r²SCAN+SOC predicts that ZnB2S4O16 [P2_1/c, no. 14] has a r2SCAN-calculated gap including spin-orbit effects of 6.15 eV.
r²SCAN+SOC predicts that C11H17NO4 [Cc, no. 9] has a r2SCAN-calculated gap including spin-orbit effects of 5.17 eV.
r²SCAN+SOC gives Na2ZrMo3O12 [C2/c, no. 15] a r2SCAN-calculated gap including spin-orbit effects of 3.13 eV.
r²SCAN+SOC predicts that RbNbS3 [Cmc2_1, no. 36] has a r2SCAN-calculated gap including spin-orbit effects of 0.80 eV.